| Crystal | Space group | Case | Method | Remark | Result | measured |
|---|---|---|---|---|---|---|
| HfSi<sub>2</sub>C<sub>3</sub> | Pmm2 | - | LAK | - | computed minimum direct band gap 1.636 eV | - |
| Mo<sub>2</sub>WSTe<sub>3</sub>Se<sub>2</sub> | Cm | - | RS-DDH | - | computed minimum direct band gap 1.715 eV | - |
| Zn<sub>2</sub>Be<sub>3</sub>SeTe<sub>4</sub> | R3m | -2.25% uniaxial strain parallel to [11-20] | r²SCAN | - | computed minimum direct band gap 1.553 eV | - |
| Ga<sub>3</sub>InSe<sub>4</sub>Te<sub>2</sub> | Cm | - | r²SCAN | - | computed minimum direct band gap 1.062 eV | - |
| Hg<sub>3</sub>CdO<sub>4</sub> | Pm | - | r2SCAN+D3(BJ) | doubtful | computed minimum direct band gap 1.347 eV | - |
| gallium arsenide | P4<sub>2</sub>/mnm | biaxially strained by +3.6% in the (001) plane, cell otherwise fixed | HSE | - | computed minimum direct band gap 0.712 eV; strain energy 27.73 meV per atom; average of the two in-plane principal stresses (tension taken as positive) 4.736 GPa | unstrained GaAs (zincblende, F-43m): band gap = 1.5 eV |
| MgZrO3 | R32 | - | WC | - | computed minimum direct band gap 3.552 eV | - |
| CaAgRhH6 | F-43m | - | sX-LDA | - | computed minimum direct band gap 4.576 eV | - |
| Au2HgSiTe4 | I-42m | - | HISS | - | computed minimum direct band gap 0.327 eV; harmonic average of the effective mass of holes over crystal directions 0.081 m_e | - |
| PbPtF<sub>6</sub> | R-3 | in the PdPbF<sub>6</sub> lattice | GGA-PBEsol | - | computed minimum direct band gap 2.435 eV | - |
| Al<sub>2</sub>InSb<sub>3</sub> | I-4m2 | - | GGA-PBEsol | - | computed minimum direct band gap 0.767 eV | - |
| MgBa<sub>2</sub>O<sub>3</sub> | P-3m1 | - | SG4 | - | computed minimum direct band gap 2.271 eV | - |
| SnCd<sub>3</sub>S<sub>3</sub>Se | R3m | - | HISS | doubtful | computed minimum direct band gap 1.856 eV | - |
| chalcopyrite silver gallium telluride | - | -2.25% uniaxial strain parallel to [110] | DD-RSH-CAM | - | computed minimum direct band gap 1.384 eV | unstrained AgGaTe2 (chalcopyrite, I-42d): band gap = 1.32 eV (direct) |
| Mg2Zn2SSe3 | P3m1 | -1% uniaxial strain along [11-20] | HSE | - | computed minimum direct band gap 2.668 eV | - |
| ReK<sub>2</sub>RbO<sub>4</sub> | I-4 | at a pressure of 10 GPa | HISS | - | computed minimum direct band gap 4.492 eV | - |